Simulation summary

Formula  Space group  Theory  net magnetization [μ_B/atom]
Cu2Ru3O8  C2/m  r2SCAN meta-GGA  0.0
Ti2V2O7  C2/m  r²SCAN+U  0.0
Magnéli phase Ti5O9  -  r2SCAN meta-GGA  0.1
Ba3Gd4O9  No. 155  r2SCAN meta-GGA  0.0